Simulation summary

Ir7Pd2 (#162) by PET-OMat-S (machine-learned potential) -> B_0 286 GPa
AuAgCl5 (C2/m) by PBEsol -> heat of formation -0.36 eV/atom
Sr2TiSnO6 (#225) by r2SCAN -> V/N 12.7 Å3/atom
ordered AgSn0.5Ge0.5SiP3 (#1), P1 ordered phase, 43% dissimilar pairs by LDA -> calculated band gap 0.00 eV
Ge6SnSe8 (#148) by vdW-DF -> hole effective mass (harmonic mean over directions) 0.974 m_0
Ti6AlSn (#25) by PBEsol -> average DOS within approximately ±0.2 eV of the Fermi level 0.958 states/eV per atom
SnReS4 (#12) by rVV10 -> total magnetic moment per atom 0.17 μB per atom
grumiplucite (HgBi2S4) by mBEEF (remark: doubtful: it includes the strain energy of another functional's geometry) -> heat of formation -0.30 eV/atom
Ti2Pt3 (Cmcm), +0.8% uniaxial strain along [001] by MEAM (force field) -> total energy per atom referenced to zero strain 0.759 meV atom⁻¹, σ (uniaxial, tension positive) 1.961 GPa
V2CuSi (#40) by r2SCAN -> theoretical density 6.352 g/cc, mean nearest-neighbour distance 2.362 Å, lattice constant a 4.432 Å, unit-cell edge length b 6.697 Å, c-axis lattice parameter 6.817 Å, avg. NN distance at the Si site (12 neighbors) 2.609 Å
Sr2GeO2S2 (C2/m) by MACE-MPA-0 (machine-learned potential) (remark: without LO-TO splitting) -> top zone-centre optical mode 638 cm⁻¹
C18H10Br2N2O4 (#14), under 1 GPa by r2SCAN+D3(BJ) -> lattice constant a 11.77 Å, unit-cell edge length b 4.770 Å, c-axis lattice parameter 13.92 Å, theoretical density 2.127 g/cc, mean nearest-neighbour distance 1.211 Å, volume change -5.894 %